PBEsol gives Cd2AlBiO6 [R3, rhombohedral] a calculated band gap of 0.35 eV.

SOGGA11-X predicts that ordered Cd0.75Hg0.25S0.25Te0.75 [P3m1, trigonal] (-1.5% [11-20] uniaxial strain) has a volume of 33.2 Å³ per atom.

PET-OMAD-S (machine-learned potential) gives Ga3AlSbAs3 [Pmm2] a volume of 24.2 Å³ per atom.

PBEsol predicts that Zr6InAl [Pm-3] has a volume of 21.1 Å³ per atom.